At the hybrid DFT (HSE06) level, H in an interstitial position adjacent to Zr at the Si position in alpha-quartz SiO2 (P3221) (charge 0, spin 1/2, about C1 symmetry, nucleus: O with 1 H at 0.98 Å, 1 Si at 1.67 Å and 1 Zr at 2.19 Å, 2.19 Å from the atom with the most spin) (remark: this charge is never the stable one) shows a ¹⁷O A-tensor eigenvalue of smallest magnitude of -79.7 MHz, a principal component of A(¹⁷O) with the second-largest magnitude of -81.0 MHz, a largest-magnitude principal value of the ¹⁷O hyperfine tensor of -86.3 MHz and a core contribution to the ¹⁷O Fermi contact term of -1.15 MHz. At the RPBE ΔSCF on r²SCAN+rVV10 geometries level, a C atom (bonded to 3 H and C; one of 2 alike) of intact adsorbed tricarbonyl(2,3-dimethylbutadiene)ruthenium on bare W(110) (coverage 0.88 per nm²) (remark: its lab check passed, but had no case like this; at best metastable, as a reacted form is lower; a charge-transfer final state, so the main line may lie higher) shows a C 1s BE (vs. E_F, one-point calibration to experiment) of 285.10 eV. According to r²SCAN+rVV10, tricarbonyl(trimethylenemethane)ruthenium adsorbed on a full inhibitor layer of aniline (bound by aniline + OH* → C6H6N* + H2O; 3.9 per nm²) on amorphous Ta2O5 with 4.7 OH per nm² (1.27 nm² cell) (remark: not checked against measurements; one patch of a glass that a learned potential made; the slab has a lower form) has a ΔE_ads for the molecularly adsorbed state (negative = stable) of -0.57 eV. According to harmonic transition-state theory on rev-vdW-DF2, cyclo[C(C)CHCHCHCH](ads) + O(ads) → cyclo[C(C)CCHCHCH](ads) + OH(ads) on Rh(211) (remark: this method missed its lab check on barriers) has a log10 of the forward rate coefficient in s⁻¹ per surface site at 200 °C, for unit coverages of the reactants of -1.1, a log10 of the forward rate coefficient in s⁻¹ per surface site at 300 °C, for unit coverages of the reactants of 1.3, a log10 of the forward rate coefficient in s⁻¹ per surface site at 400 °C, for unit coverages of the reactants of 3.0 and a log10 of the reverse reaction rate per site in s⁻¹ at unit coverages and 300 °C of 2.3. At the rev-vdW-DF2 level, an ordered monolayer of the alkene C6H12 (Si-H* + R-CH=CH2 → Si-CH2CH2R*, R = butyl) on Si(111):H (1 H per topmost Si) (3.91 molecules/nm², 2 per cell) (remark: this kind of calculation missed its lab check) shows a film thickness from the topmost atom of the uncoated substrate to the topmost atom of the monolayer, ignoring hydrogen of 7.1 Å. According to B2GP-PLYP-D3(BJ)//ωB97X-D3(BJ), the gas-phase dissociation HfCl(NMe2)2 → HfCl(NMe2) + NMe2 (remark: not checked against measurements; the spin-orbit correction may lower a closed shell slightly too much) has an energy required to break the bond at T = 0 K of 3.94 eV. According to HSE06 on r²SCAN geometries, an O atom (bonded to 1 In and 2 Zn; 3.51 Å from the defect) at interstitial H (charge -1; as a hydroxyl; nearest metals Zn at 2.5 Å, Zn at 2.5 Å, Zn at 2.7 Å, Zn at 3.2 Å and Zn at 3.6 Å) in low-density amorphous structure of InGaZnO4 at 5.53 grams per cubic centimetre (remark: such values missed their lab check; a learned potential made the glass; it may ionize in a larger cell; metals trap two of the electrons, and in HSE06 such forms are almost never as stable as charge +1; includes a lasting rearrangement of the glass) has an electric quadrupole coupling constant C_Q of the O-17 nucleus of 4.60 MHz. At the DFT (r2SCAN) level, Se-substituted InP (F-43m, 1.56% Se occupancy on the P site, 3.1×10²⁰ cm⁻³) (neutral dopant repeated periodically, cell clamped at the dopant-free r2SCAN+rVV10 lattice, SO coupling ignored) (remark: the same calculation in HSE06 missed its lab check) shows a calculated ΔE_g (undoped host, same electron density, jellium background) of -0.005 eV.